Crystal & Symmetry & Theory & Lowest zone-center optical phonon frequency (negative if imaginary) [1/cm] \\
\hline
Ca2PbBr6 & C2/m & SevenNet-l3i5+D3(BJ) (machine-learned potential) & 15.42 \\
TiNb$_{2}$Mo & Fm$\bar{3}$m & GGA-PBEsol & 166.2 \\